Calculated properties

- amorphous Ga-Zn-O with Ga:Zn = 5:1, Zn atom (bonded to 4 O; 3.97 Å from the defect) at an O vacancy (charge 0; the missing O was bonded to 3 Ga; nearest metals Ga at 1.5 Å, Ga at 1.6 Å, Ga at 2.1 Å, Ga at 3.6 Å and Ga at 3.7 Å): LAK on r2SCAN geometries (remark: such values missed their lab check; a learned potential made the glass) ⁶⁷Zn quadrupolar coupling constant C_Q 27.3 MHz
- amorphous In-Zn-O with In:Zn = 1:5, Zn atom (bonded to 4 O; to 5 O without the defect; 3.11 Å from the defect) at interstitial H (charge +1; as a hydroxyl; nearest metals Zn at 2.4 Å, Zn at 2.4 Å, Zn at 2.6 Å, Zn at 2.6 Å and In at 2.7 Å): LAK on r2SCAN geometries (remark: such values missed their lab check; a learned potential made the glass) ⁶⁷Zn quadrupolar coupling constant C_Q -19.9 MHz
- amorphous In-Ga-Zn oxide (In:Ga:Zn = 4:1:1), Zn atom (bonded to 5 O; 3.63 Å from the defect) at an O vacancy with one H 2.6 Å away (charge -1; as H on metal; the missing O was bonded to 3 In and 1 Zn; the metals nearest to the vacant site are Ga at 1.7 Å, In at 1.7 Å, In at 2.5 Å, In at 2.9 Å and Zn at 3.2 Å): LAK on r2SCAN geometries (remark: such values missed their lab check; a learned potential made the glass; metals trap two of the electrons, and in HSE06 such forms are almost never as stable as charge +1; the sign means little, as η is near 1) ⁶⁷Zn quadrupolar coupling constant C_Q -17.1 MHz
- amorphous Ga-Zn-O with Ga:Zn = 1:5, Zn atom (bonded to 4 O; 3.00 Å from the defect) at an O vacancy with one H 2.1 Å away (charge -1; as H on metal; the missing O was bonded to 1 Ga and 2 Zn; the metals nearest to the vacant site are Ga at 1.4 Å, Zn at 1.7 Å, Zn at 1.7 Å, Zn at 2.9 Å and Ga at 3.2 Å): HSE06 on r2SCAN geometries (remark: such values missed their lab check; a learned potential made the glass; metals trap two of the electrons, and in HSE06 such forms are almost never as stable as charge +1; the sign means little, as η is near 1) ⁶⁷Zn quadrupolar coupling constant C_Q 20.4 MHz
- amorphous Ga-Zn oxide (Ga:Zn = 2:1), Zn atom (bonded to 5 O; to 3 O without the defect; 2.54 Å from the defect) at an O vacancy (charge +2; the missing O was bonded to 2 Ga and 1 Zn; nearest metals Ga at 1.9 Å, Ga at 2.2 Å, Zn at 2.5 Å, Ga at 3.4 Å and Ga at 3.5 Å): LAK on r2SCAN geometries (remark: such values missed their lab check; a learned potential made the glass) ⁶⁷Zn quadrupolar coupling constant C_Q 19.7 MHz
- amorphous Ga-Zn-O with Ga:Zn = 1:2, Zn atom (bonded to 4 O; 3.77 Å from the defect) at interstitial H (charge +1; as a hydroxyl; nearest metals Zn at 2.3 Å, Zn at 2.4 Å, Ga at 2.5 Å, Zn at 2.8 Å and Zn at 3.0 Å): LAK on r2SCAN geometries (remark: such values missed their lab check; a learned potential made the glass) ⁶⁷Zn quadrupolar coupling constant C_Q 21.9 MHz
- amorphous In-Zn oxide (In:Zn = 1:3), Zn atom (bonded to 4 O; 3.56 Å from the defect) at an O vacancy (charge 0; the missing O was bonded to 2 In and 1 Zn; nearest metals Zn at 1.2 Å, In at 1.9 Å, In at 2.1 Å, Zn at 3.2 Å and Zn at 3.4 Å): HSE06 on r2SCAN geometries (remark: such values missed their lab check; a learned potential made the glass) ⁶⁷Zn quadrupolar coupling constant C_Q 13.3 MHz
- amorphous oxide with a metal composition of In:Ga:Zn = 1:2:1, Zn atom (bonded to 4 O at 1.91 to 2.18 Å), quenched, defect-free, sample ID 8: r2SCAN with semicore states (remark: such values missed their lab check; a learned potential made the glass) ⁶⁷Zn quadrupolar coupling constant C_Q 32.9 MHz
- amorphous In-Zn-O with In:Zn = 5:1, Zn atom (bonded to 5 O at 2.01 to 2.19 Å), quenched, defect-free, sample ID 5: r2SCAN with semicore states (remark: such values missed their lab check; a learned potential made the glass) ⁶⁷Zn quadrupolar coupling constant C_Q -9.6 MHz
- amorphous oxide with a metal composition of In:Ga:Zn = 2:1:3, Zn atom (bonded to 4 O; 2.49 Å from the defect) at interstitial H (charge -1; as a hydroxyl; nearest metals Zn at 2.5 Å, In at 2.5 Å, Zn at 2.5 Å, Zn at 2.6 Å and In at 2.7 Å): LAK on r2SCAN geometries (remark: such values missed their lab check; a learned potential made the glass; it may ionize in a larger cell; metals trap two of the electrons, and in HSE06 such forms are almost never as stable as charge +1) ⁶⁷Zn quadrupolar coupling constant C_Q 23.6 MHz
- amorphous oxide with a metal composition of In:Ga:Zn = 1:3:2, Zn atom (bonded to 5 O; 3.83 Å from the defect) at interstitial H (charge -1; as a hydroxyl; nearest metals Ga at 2.4 Å, Zn at 2.4 Å, In at 2.7 Å, Ga at 3.0 Å and Ga at 3.0 Å): HSE06 on r2SCAN geometries (remark: such values missed their lab check; a learned potential made the glass; metals trap two of the electrons, and in HSE06 such forms are almost never as stable as charge +1) ⁶⁷Zn quadrupolar coupling constant C_Q -18.8 MHz
- amorphous oxide with a metal composition of In:Ga:Zn = 1:1:2, Zn atom (bonded to 4 O; 2.57 Å from the defect) at interstitial H (charge -1; as H on metal; nearest metals Ga at 1.6 Å, In at 2.2 Å, Zn at 2.6 Å, Zn at 2.7 Å and Ga at 3.6 Å): HSE06 on r2SCAN geometries (remark: such values missed their lab check; a learned potential made the glass; usually not the lowest form at this charge; includes a lasting rearrangement of the glass) ⁶⁷Zn quadrupolar coupling constant C_Q -27.2 MHz
- amorphous In-Ga-Zn oxide (In:Ga:Zn = 5:1:6), Zn atom (bonded to 5 O at 1.98 to 2.21 Å), defect-free, quenched sample 5: LAK on r2SCAN geometries (remark: such values missed their lab check; a learned potential made the glass) ⁶⁷Zn quadrupolar coupling constant C_Q -18.7 MHz
- amorphous oxide with a metal composition of In:Ga:Zn = 1:3:6, Zn atom (bonded to 4 O; 3.61 Å from the defect) at interstitial H (charge -1; as a hydroxyl; nearest metals Zn at 2.5 Å, Ga at 2.5 Å, Zn at 2.5 Å, Ga at 2.7 Å and Zn at 3.0 Å): HSE06 on r2SCAN geometries (remark: such values missed their lab check; a learned potential made the glass; metals trap two of the electrons, and in HSE06 such forms are almost never as stable as charge +1; includes a lasting rearrangement of the glass) ⁶⁷Zn quadrupolar coupling constant C_Q -21.4 MHz
- low-density amorphous InGaZnO₄ (4.75 g/cm³), Zn atom (bonded to 4 O; 2.43 Å from the defect) at an O vacancy holding one H (charge -1; as H on metal; the missing O was bonded to 2 In, 1 Ga and 1 Zn; nearest metals In at 1.7 Å, Ga at 2.0 Å, In at 2.4 Å, Zn at 2.7 Å and Zn at 3.4 Å): LAK on r2SCAN geometries (remark: such values missed their lab check; a learned potential made the glass; it may ionize in a larger cell; metals trap two of the electrons, and in HSE06 such forms are almost never as stable as charge +1) ⁶⁷Zn quadrupolar coupling constant C_Q 25.9 MHz
- amorphous oxide with a metal composition of In:Ga:Zn = 2:3:1, Zn atom (bonded to 4 O; to 5 O without the defect; 2.14 Å from the defect) at an O vacancy (charge +2; the missing O was bonded to 2 Ga and 1 Zn; nearest metals Ga at 2.0 Å, Zn at 2.1 Å, Zn at 2.7 Å, Ga at 3.2 Å and Ga at 3.2 Å): r2SCAN (remark: such values missed their lab check; a learned potential made the glass; includes a lasting rearrangement of the glass) ⁶⁷Zn quadrupolar coupling constant C_Q -12.0 MHz, asymmetry parameter of the nuclear quadrupole interaction 0.38
- amorphous In-Zn-O with In:Zn = 1:2, Zn atom (bonded to 4 O; 2.61 Å from the defect) at interstitial H (charge +1; as a hydroxyl; nearest metals Zn at 2.4 Å, Zn at 2.5 Å, Zn at 2.6 Å, In at 2.7 Å and Zn at 3.0 Å): r2SCAN (remark: such values missed their lab check; a learned potential made the glass) ⁶⁷Zn quadrupolar coupling constant C_Q 23.3 MHz, asymmetry parameter of the nuclear quadrupole interaction 0.47
- amorphous oxide with a metal composition of In:Ga:Zn = 3:1:1, Zn atom (bonded to 4 O; to 5 O without the defect; 2.47 Å from the defect) at an O vacancy holding one H (charge -1; as H on metal; the missing O was bonded to 2 In and 2 Zn; nearest metals Zn at 1.7 Å, Zn at 1.9 Å, In at 2.4 Å, Zn at 2.5 Å and Ga at 3.2 Å): LAK on r2SCAN geometries (remark: such values missed their lab check; a learned potential made the glass; it may ionize in a larger cell; metals trap two of the electrons, and in HSE06 such forms are almost never as stable as charge +1; includes a lasting rearrangement of the glass) ⁶⁷Zn quadrupolar coupling constant C_Q 9.1 MHz
- amorphous oxide with a metal composition of In:Ga:Zn = 2:1:2, Zn atom (bonded to 4 O; 3.81 Å from the defect) at an O vacancy holding one H (charge +1; as H on metal; the missing O was bonded to 1 In, 1 Ga and 1 Zn; nearest metals Ga at 1.9 Å, Zn at 2.2 Å, Zn at 2.7 Å, In at 3.0 Å and Ga at 3.7 Å): HSE06 on r2SCAN geometries (remark: such values missed their lab check; a learned potential made the glass; the sign means little, as η is near 1) ⁶⁷Zn quadrupolar coupling constant C_Q 22.5 MHz
- amorphous In-Ga-Zn oxide (In:Ga:Zn = 1:1:4), Zn atom (bonded to 3 O at 1.83 to 1.96 Å), defect-free, quenched sample 5: LAK on r2SCAN geometries (remark: such values missed their lab check; a learned potential made the glass) ⁶⁷Zn quadrupolar coupling constant C_Q 57.3 MHz
- amorphous In-Zn oxide (In:Zn = 1:1), Zn atom (bonded to 4 O; 3.54 Å from the defect) (the higher in coupling of 2 such) at an O vacancy (charge +2; the missing O was bonded to 1 In and 2 Zn; nearest metals Zn at 2.0 Å, In at 2.1 Å, Zn at 2.4 Å, Zn at 3.4 Å and Zn at 3.4 Å): LAK on r2SCAN geometries (remark: such values missed their lab check; a learned potential made the glass; includes a lasting rearrangement of the glass) ⁶⁷Zn quadrupolar coupling constant C_Q 21.8 MHz
- amorphous oxide with a metal composition of In:Ga:Zn = 1:4:1, Zn atom (bonded to 4 O; 3.50 Å from the defect) at interstitial H (charge +1; as a hydroxyl; nearest metals Ga at 2.3 Å, Ga at 2.4 Å, Ga at 2.7 Å, Ga at 3.0 Å and Ga at 3.0 Å): HSE06 on r2SCAN geometries (remark: such values missed their lab check; a learned potential made the glass) ⁶⁷Zn quadrupolar coupling constant C_Q -21.8 MHz
- amorphous In-Zn-O with In:Zn = 2:1, Zn atom (bonded to 5 O; 3.58 Å from the defect) at interstitial H (charge -1; as H on metal; nearest metals In at 1.9 Å, In at 1.9 Å, In at 2.5 Å, In at 3.1 Å and In at 3.4 Å): LAK on r2SCAN geometries (remark: such values missed their lab check; a learned potential made the glass; the structure isn't a minimum in HSE06; usually not the lowest form at this charge; includes a lasting rearrangement of the glass) ⁶⁷Zn quadrupolar coupling constant C_Q -17.5 MHz
- amorphous Ga-Zn-O with Ga:Zn = 1:1, Zn atom (neighbours O at 1.91, 1.98, 2.00 and 2.04 Å; nearest metal Ga at 3.11 Å; 2.27 Å from the defect) at interstitial H (charge +1; as a hydroxyl; nearest metals Zn at 2.3 Å, Ga at 2.3 Å, Zn at 2.4 Å, Ga at 2.6 Å and Ga at 2.6 Å): LAK on r2SCAN geometries (remark: such values missed their lab check; a learned potential made the glass) ⁶⁷Zn quadrupolar coupling constant C_Q -22.4 MHz, asymmetry parameter of the nuclear quadrupole interaction 0.22